We ran LC-ωPBE-D3(BJ)/SMD//B3LYP-D4 on the aqueous reaction Si(OH)3(OCH3) + HF → CH3OH + SiF(OH)3 (undissociated molecules at 1 mol/L in pure water, no explicit solvent) (remark: checked against only a few measurements; the continuum hydrates HF too weakly) and found that its Gibbs free energy of reaction at 25 °C is -42.4 kJ/mol.

We ran HSE on Ga on Si's site next to interstitial H in α-quartz SiO2 [P3221] (charge -1, spin 1/2, about C1 symmetry, nucleus: Si with 4 O at 1.57 to 1.63 Å, 3.23 Å from the atom with the most spin) (remark: this charge is never the stable one; the isotropic part lacks core polarization) and found that its ²⁹Si principal hyperfine coupling constant (smallest in magnitude) is -13.8 MHz, its ²⁹Si principal hyperfine coupling constant (intermediate in magnitude) is -14.2 MHz and its largest-magnitude principal value of the ²⁹Si hyperfine tensor is -18.2 MHz.

We ran r2SCAN-D4//PBE0-D3(BJ) on the gas-phase reaction Hf(NEtMe)4 + H2O → Hf(NEtMe)3(OH) + HNEtMe (remark: not checked against measurements; the reactants first form a complex; the barrier from the reactants' complex may be much higher) and found that its one-step barrier height in enthalpy at 298 K with respect to the free reactants is -27.6 kJ/mol.

We ran a mean-field microkinetic model on optB88-vdW//rev-vdW-DF2 (worse than guessing on published processes) on thermal ALD of NiAl on Al/Ni-terminated NiAl(110) from Ni(Me-amd)2, then Al(N(CH3)2)3, then H2 (doses: 10 Pa for 2 s then 100 Pa for 10 s then 100 Pa for 10 s, with 5 s purges, Me-amd: N,N'-dimethylacetamidinate) (remark: this model missed its lab check; growth from the precursor alone may be false; the precursor already loosens a ligand as it lands; the model has no sink for the precursor's carbon, so any that stays limits growth; unlimited, CVD-like growth from an endless supply of gas, off the film's composition, with solid C favoured; the amount may depend on the film's assumed reach) and found that its net growth per cycle of aluminum at a deposition temperature of 200 °C is 15 atoms/nm² and its net growth per cycle of nickel at a deposition temperature of 200 °C is 28 atoms/nm².

When TaN (P-6m2) is measured, a = 2.925, c = 2.876 Å (δ, WC type, N-deficient, TaN0.80-TaN0.90). When θ-TaN [P-6m2] is calculated with GGA-PBEsol, the length of lattice vector a is 2.9241 Å and the c lattice constant is 2.8708 Å.

We ran HSE on Mn(Si) in 4H-SiC (4H polytype, charge 0, spin 3/2, on the hexagonal site of Si, about C3v symmetry, nucleus: C with 3 Si at 1.87 to 1.89 Å and 1 Mn at 1.97 Å, 1.97 Å from the atom with the most spin, mean of 3 alike) (remark: may be spin-contaminated) and found that its ¹³C hyperfine tensor eigenvalue with the smallest absolute value is -15.6 MHz, its ¹³C hyperfine principal value A_2 (intermediate in magnitude) is -18.2 MHz, its A(¹³C) principal value (largest in magnitude) is -30.5 MHz and its core polarisation term of the ¹³C isotropic HFCC is 7.35 MHz.

We ran DD-PBE0 on HSE06 geometries on Fe on Ga's site next to a vacancy of Ga in wurtzite GaN [P63mc] (charge -3, spin 5/2, about C1 symmetry, nucleus: Ga with 4 N at 1.92 to 1.96 Å, 3.2 Å from the atom with the most spin, the lower in isotropic coupling's size of 2 such) (remark: the isotropic part lacks core polarization) and found that its gallium-69 contact hyperfine constant is 6.84 MHz and its Ga-69 dipolar hyperfine constant A_dip (A∥ = A_iso + 2A_dip) is 0.91 MHz.

When tricarbonyl(trimethylenemethane)ruthenium adsorbed on a full inhibitor layer of acetic acid (bound by AcOH + OH* → C2H3O2* + H2O; 6.7 per nm²) on amorphous HfO2 surface bearing 6.7 OH groups per nm² (in-plane cell area 1.19 nm², pressure of the gas 10 Pa) is calculated with transition-state theory on rev-vdW-DF2//r2SCAN+rVV10 (remark: not checked against measurements; one patch of a glass that a learned potential made; with estimated vibrations), the log10 θ_eq of the intact molecule at 250 °C, neglecting reactions is -9.0.